Simulation summary

crystal, symmetry, case, theory, remark, result
Co1 Hf1 Si1, #166, using the VCoSi cell parameters, optB86b-vdW, -, density of states within about 0.2 eV of the Fermi energy 0.401 states/eV per atom
Au2 Ga1 Mn1, #47, -, PBEsol+SOC, -, density of states within about 0.4 eV of the Fermi energy 0.498 states/eV per atom; maximum site-projected spin moment 3.664 μB; largest orbital moment magnitude on any atom 0.021 μB
Mo3 Te8 W1, #44, under biaxial strain of +0.75% in the (010) plane, r²SCAN+rVV10, doubtful, CBM effective mass 0.78 m₀
Ir4 Mn1 Ru1, #10, -, rev-vdW-DF2, -, density of states within about 0.2 eV of the Fermi energy 0.944 states/eV per atom; near-EF spin polarization 7.37 %; maximum site-projected spin moment 1.819 μB